First-principles data

With r²SCAN, we obtain for tetragonal PtCrTiO6 (P42nm) a density of states at the Fermi level with spin-orbit coupling of 0.03 per eV per atom and a spin-orbit-corrected cohesive energy E_coh of 5.40 eV atom⁻¹.
With r²SCAN, we obtain for orthorhombic LaY2Cu4Ge4 (Immm) an average net Bader charge per La atom of 1.45 e, an average net Bader charge per Y atom of 1.68 e, an average net Bader charge per Cu atom of -0.23 e and an average net Bader charge per Ge atom of -0.97 e.
Calculations on orthorhombic SrCu2Ga2Al (Cmcm) with r²SCAN yield a mean Bader atomic volume of strontium of 19.6 Å^3, a mean Bader atomic volume of copper of 16.7 Å^3, a mean Bader atomic volume of gallium of 21.2 Å^3 and a mean Bader atomic volume of aluminum of 12.2 Å^3.
With r2SCAN+rVV10, we obtain for C12H12Cl2CuN4O10 (P-1) a second-order elastic constant C11 of 17.4 GPa, a second-order elastic constant C12 of 12.2 GPa, a second-order elastic constant C13 of 14.1 GPa, a second-order elastic constant C22 of 33.1 GPa, a second-order elastic constant C23 of 20.3 GPa and a second-order elastic constant C33 of 34.7 GPa.
Calculations on trigonal Rb3PbNi2F9 (P-3m1) with HSE yield a calculated min. direct gap of 5.71 eV and a bandgap calculated with spin–orbit coupling (SOC) of 5.36 eV.
With r²SCAN, we obtain for orthorhombic SrNiIn (Pnma) a σ_abs/V for a small spherical nanoparticle in water at λ = 400–700 nm of 24 μm²/μm³ and a σ_abs/V for a small spherical nanoparticle in water at λ = 700–1350 nm of 6.2 μm²/μm³.
With r²SCAN, we obtain for tetragonal Cr4Ni15Ga (P4/mmm) a Ga 4p PDOS per atom integrated over occupied states of 2.6 and a band center ε_4p − E_F of occupied Ga states of -4.41 eV.
Calculations on orthorhombic TiRh5 (Cmmm) with r²SCAN (remark: metallic, and in good metals electrons carry most of the heat) yield a Pugh's ductility index (B/G) of 1.87, a v_l of 6.29 km/s, a transverse sound velocity of 3.52 km/s, a mean sound speed of 3.91 km/s, a Debye temperature T_D of 485 K and a κ_L,min of 1.3 W/(m·K).